First-principles data

amorphous Ga-Zn oxide (Ga:Zn = 1:5), O atom (bonded to 4 Zn at 1.91 to 2.08 Å), defect-free, quenched sample 5 by r2SCAN meta-GGA (remark: such values missed their lab check; a learned potential made the glass) -> oxygen-17 quadrupolar coupling C_Q -2.22 MHz, electric-field-gradient (EFG) asymmetry η 0.81
amorphous ternary oxide containing indium and zinc in a mole ratio of 1 to 2, O atom (bonded to 2 In and 2 Zn at 1.97 to 2.22 Å), defect-free, quenched sample 4 by r2SCAN meta-GGA (remark: such values missed their lab check; a learned potential made the glass) -> oxygen-17 quadrupolar coupling C_Q -1.20 MHz, electric-field-gradient (EFG) asymmetry η 0.75
a-InGaZnO (In:Ga:Zn = 2:1:3), O atom (bonded to 1 In and 2 Zn at 1.88 to 2.04 Å), defect-free, quenched sample 5 by r2SCAN meta-GGA (remark: such values missed their lab check; a learned potential made the glass) -> oxygen-17 quadrupolar coupling C_Q 4.79 MHz, electric-field-gradient (EFG) asymmetry η 0.20
a-InGaZnO (In:Ga:Zn = 4:1:1), O atom (bonded to 3 In; 2.78 Å from the defect) at interstitial H (charge -1; as a hydroxyl; nearest metals In at 2.6 Å, In at 2.6 Å, In at 2.7 Å, Ga at 3.1 Å and In at 3.1 Å) by LAK on r²SCAN geometries (remark: such values missed their lab check; a learned potential made the glass; metals trap two of the electrons, and in HSE06 such forms are almost never as stable as charge +1; includes a lasting rearrangement of the glass) -> oxygen-17 quadrupolar coupling C_Q 4.42 MHz
a-InGaZnO (In:Ga:Zn = 3:1:1), O atom (bonded to 4 In at 2.12 to 2.37 Å), defect-free, quenched sample 7 by HSE06 on r²SCAN geometries (remark: such values missed their lab check; a learned potential made the glass) -> oxygen-17 quadrupolar coupling C_Q -2.23 MHz
a-InGaZnO (In:Ga:Zn = 1:4:1), O atom (bonded to 3 Ga; 3.88 Å from the defect) at an O vacancy holding two H (charge 0; as two H on metals; the missing O was bonded to 1 In, 1 Ga and 1 Zn; nearest metals Ga at 1.7 Å, Zn at 2.1 Å, In at 2.3 Å, Ga at 3.3 Å and Ga at 3.7 Å) by r2SCAN meta-GGA (remark: such values missed their lab check; a learned potential made the glass) -> oxygen-17 quadrupolar coupling C_Q 4.82 MHz, electric-field-gradient (EFG) asymmetry η 0.82
amorphous InGaZnO4, O atom (bonded to 2 Ga and 1 Zn; 2.74 Å from the defect) at an O vacancy with one H 2.3 Å away (charge -1; as H on metal; the missing O was bonded to 1 In and 2 Ga; the metals nearest to the vacant site are Ga at 1.5 Å, Zn at 1.6 Å, Zn at 2.3 Å, Ga at 2.5 Å and Ga at 3.0 Å) by HSE06 on r²SCAN geometries (remark: such values missed their lab check; a learned potential made the glass; metals trap two of the electrons, and in HSE06 such forms are almost never as stable as charge +1) -> oxygen-17 quadrupolar coupling C_Q 4.27 MHz
amorphous ternary oxide containing indium and gallium in a mole ratio of 2 to 1, O atom (bonded to 3 In and 1 Ga; 3.38 Å from the defect) at interstitial H (charge -1; as a hydroxyl; nearest metals In at 2.1 Å, In at 2.4 Å, In at 2.4 Å, In at 2.7 Å and In at 2.8 Å) by LAK on r²SCAN geometries (remark: such values missed their lab check; a learned potential made the glass; the structure isn't a minimum in HSE06; it may ionize in a larger cell; metals trap two of the electrons, and in HSE06 such forms are almost never as stable as charge +1) -> oxygen-17 quadrupolar coupling C_Q 2.59 MHz